A 2D sheet of ordered In0.5Ga0.5Te (double layer, interlayer rotation 180°, Te at the Ga top site) was studied in HSE06@PBE (remark: doubtful), where its IP equals 5.15 eV.